Computed values

r2SCAN with HSE06 band edges run on Ag2BeS4Sn (I-4, No. 82), Vac_Sn, in the growth that favours it most (remark: further charges may be stable) finished: formation energy with Fermi level at valence band top (charge +2) = 1.16 eV, formation energy with Fermi level at valence band top (charge +1) = 1.64 eV, formation energy with Fermi level at valence band top (charge 0) = 2.82 eV, formation energy with Fermi level at valence band top (charge -1) = 3.86 eV, formation energy with Fermi level at valence band top (charge -2) = 5.22 eV, formation energy with Fermi level at valence band top (charge -3) = 7.72 eV
RPA+ on r2SCAN's orbitals run on InGaAs2, Pt migration by the interstitial mechanism, ordered zinc-blende, charge 0 finished: migration barrier (in all three dimensions) = 0.63 eV
r²SCAN run on Ca2MgNi2(001) surface (Immm, No. 71), top layer Ca, then MgNi2 finished: tensile surface stress averaged over directions = 1.2 N/m
r2SCAN with HSE06 band edges run on BCaN3Sr2 (P4/mmm, No. 123), Li_Ca finished: unpaired electrons (charge +3) = 2, unpaired electrons (charge +2) = 1, unpaired electrons (charge +1) = 0.00, unpaired electrons (charge -1) = 0.00
HSE06 run on Sr3Mg2Cu2Sb4 (P-3m1), (10-10) surface, ending in half a plane of Sr over MgCuSb2, from the bulk band edges finished: ionization energy = 2.4 eV
HSE06 run on BeCd4S5(210) surface (I-4, No. 82), top layer S, then Cd4BeS3, from the bulk band edges finished: electron affinity = 4.1 eV
HSE06 run on Ba2CoCu2O2S2(101) surface (I4/mmm, No. 139), top layer a half layer of Ba, then Cu, from the bulk band edges finished: ionization energy = 4.1 eV
r²SCAN run on hcp Mg (P63/mmc, No. 194), neutral Vac_Mg, Mg-rich finished: formation energy = 1.0 eV; vs observed: Mg (P63/mmc): vacancy formation energy = 85.8 kJ/mol, or 0.889 eV
r²SCAN run on CuKNa2O2(100) surface (I4mm, No. 107), top layer CuKNa2O2, then CuKNa2O2 finished: filled surface states above valence top = 0.15 eV, empty surface states below conduction bottom = 0.62 eV, tensile surface stress averaged over directions = 0.2 N/m
r²SCAN run on CuMgZnF6 (P42nm), (001) surface, ending in ZnF2 over MgF2, from the bulk band edges finished: ionization energy = 6.2 eV
r2SCAN with HSE06 band edges run on Sr7Zr(BO3)6 (R-3), Zr on Sr's site, site 3a at 0 0 0, in the growth that favours it most finished: formation energy with Fermi level in mid gap = -1.02 eV
r²SCAN run on Al8Mn4Tb(110) surface (I4/mmm, No. 139), top layer a half layer of Mn, then 2 Al finished: tensile surface stress averaged over directions = 0.9 N/m
r²SCAN run on (InxDy1−x)2O3 (x = 0.75) (Ia-3, No. 206), random-alloy phase finished: mean nearest neighbour distances (In–O) = 2.20 Å, mean nearest neighbour distances (Dy–O) = 2.26 Å
r2SCAN+rVV10 run on AgBaScTe3(10-1) surface (P21/m, No. 11), top layer Ba, then Te finished: outer atoms move out from slab middle (Ba) = -0.49 Å
r2SCAN+U run on wolframite-type NiO4W(010) surface, top layer 2 O, then Ni finished: outer atoms move out from slab middle (O) = 0.01 Å
HSE06 run on GeN6Sr7(101) surface (Pbcn, No. 60), top layer Sr, then Sr and SrN, from the bulk band edges finished: electron affinity = 0.4 eV
r²SCAN run on wurtzite-stannite Cu2HgS4Si, neutral Vac_Cu, Cu-rich finished: unrelaxed formation energy = 0.70 eV
r²SCAN run on Al3Ti (I4/mmm, No. 139), Si in dilute solid solution (remark: it replaces Al) finished: heat of solution at saturation = 0.01 eV, change of volume = -3.5 Å³ per solute atom
HSE06 run on ordered Mg0.75Hg0.25S (P-43m, No. 215), Cr_Mg (remark: further charges may be stable) finished: transition level above valence band (+2/+1) = 0.36 eV, transition level below conduction band (+2/+1) = 2.62 eV, transition level above valence band (+1/0) = 1.24 eV, transition level below conduction band (+1/0) = 1.74 eV
HSE06 run on cubic diamond (C), As_C–O_C center (remark: As_C–O_C(-1) is lower with its parts further apart) finished: binding energy (positive if they attract) (Fermi level at the conduction band's bottom) = 5.29 eV
r²SCAN run on Sc2Si4V3(001) surface (P41212, No. 92), top layer a half layer of V, then Sc finished: tensile surface stress averaged over directions = 1.0 N/m
r2SCAN+rVV10 with HSE06 band edges run on BiScTe3 (R3m, No. 160), Vac_Sc (remark: further charges may be stable) finished: transition level above valence band (+1/-3) = 0.13 eV, transition level below conduction band (+1/-3) = 1.16 eV
DD-RSH-CAM run on S3Sr (Aea2, No. 41), P_S, site 4a at 0 0 0.46 finished: transition level above valence band (+1/0) = 0.18 eV, transition level below conduction band (+1/0) = 2.49 eV, transition level above valence band (0/-1) = 1.44 eV, transition level below conduction band (0/-1) = 1.23 eV
r2SCAN with HSE06 band edges run on Cu2S2SeSi (Imm2, No. 44), Cu_Si, in the growth that favours it most (remark: further charges may be stable) finished: formation energy with Fermi level in mid gap = 0.98 eV